Formula; Space group; System; Method; Remark; Result
HfZrO4; Cmmm; interstitial Si; HSE; this charge state isn't settled; "nearest-neighbour Si–O distance, charge state +4 1.64 Å; nearest-neighbour Si–O distance, charge state +2 1.67 Å; nearest-neighbour Si–O distance, charge state -2 1.79 Å; nearest-neighbour Si–Hf distance, charge state -4 2.53 Å"
Al5O12Y3 garnet; -; Si_i; DD-RSH-CAM; -; "nearest-neighbour Si–O distance, charge state +4 1.59 Å; nearest-neighbour Si–O distance, charge state +2 1.64 Å; nearest-neighbour Si–O distance, charge state 0 1.69 Å"
rhombohedral FOY; R-3m; Si_F; r²SCAN; this charge state isn't settled; "nearest-neighbour Si–O distance, charge state +5 1.71 Å; off-center displacement of Si (charge state +5) 2.01 Å; nearest-neighbour Si–O distance, charge state +3 1.71 Å; off-center displacement of Si (charge state +3) 2.34 Å; nearest-neighbour Si–O distance, charge state 0 1.82 Å; off-center displacement of Si (charge state 0) 1.73 Å"
α-Al2O3; R-3c; Si on O's site; DD-RSH-CAM; -; "nearest-neighbour Si–O distance, charge state +2 1.73 Å; off-center displacement of Si (charge state +2) 1.10 Å; nearest-neighbour Si–O distance, charge state +1 1.78 Å; off-center displacement of Si (charge state +1) 0.86 Å; nearest-neighbour Si–O distance, charge state 0 1.91 Å; off-center displacement of Si (charge state 0) 0.70 Å"
ceria (CeO2); Fm-3m; Si_Ce; r²SCAN; -; "nearest-neighbour Si–O distance, charge state +4 1.65 Å; off-center displacement of Si (charge state +4) 0.48 Å; nearest-neighbour Si–O distance, charge state +3 1.66 Å; off-center displacement of Si (charge state +3) 0.79 Å; nearest-neighbour Si–O distance, charge state 0 1.64 Å; off-center displacement of Si (charge state 0) 0.92 Å"
anatase O2Ti; -; Si_i; DD-RSH-CAM; this charge state isn't settled; "nearest-neighbour Si–O distance, charge state +4 1.66 Å; nearest-neighbour Si–O distance, charge state +3 1.65 Å"
B-Nb2O5; C2/c; Si on Nb's site; r²SCAN; -; "nearest-neighbour Si–O distance, charge state +3 1.62 Å; off-center displacement of Si (charge state +3) 1.63 Å; nearest-neighbour Si–O distance, charge state -1 1.74 Å; off-center displacement of Si (charge state -1) 0.21 Å"